Simulation summary

KAuSe2 in P4/mbm, -1% biaxial strain in the (100) plane
functional: BEEF-vdW
strain energy per atom: 1.052 meV/atom
⟨σ∥⟩ (tension positive): -0.557 GPa

ordered Cs₀.₅Rb₀.₅BiS₂ in C2, No. 5, [100], [010] shear strain component = +2.4%
functional: r2SCAN
strain energy per atom: 0.453 meV/atom
τ_shear: 0.167 GPa